monoclinic vanadium(II) chloride [C2/m]; HSE06+D3(BJ); magnetic moment 0.00 μB per atom
rhombohedral InBiTe2 [R3m]; vdW-DF2; electron effective mass 0.16 mₑ
tetragonal YFeSi [P4/nmm]; DFT-HSE06; theoretical band gap 0.00 eV
cubic Au3VSe4 [P-43m], +0.75% equibiaxial strain in (110); DSH; theoretical minimum direct band gap 1.863 eV
cubic PrFe2 [Fd-3m]; mTASK (remark: doubtful: the run may have ended in a false, metastable or unconverged electronic or spin state); magnetic moment 2.06 μB per atom
monoclinic In2SeS [Cm], -1% uniaxial strain parallel to [010]; r²SCAN+D3(BJ); total energy per atom referenced to zero strain 0.453 meV per atom; uniaxial stress σ (positive in tension) -0.573 GPa
tetragonal TiZrSn2As2 [P4mm]; DFT-PBEsol; mean atomic volume 20.2 Å³/atom
rhombohedral ScTaP2 [R-3m]; DFT-PBEsol; D(E) averaged from about 0.2 eV below to about 0.2 eV above E_F 0.359 states/eV per atom; average Fermi velocity 5.342 10⁵ m/s; G_Hill 84.25 GPa; VRH-averaged elastic modulus E 211.9 GPa; elastic constant C11 255.3 GPa; elastic constant C12 72.89 GPa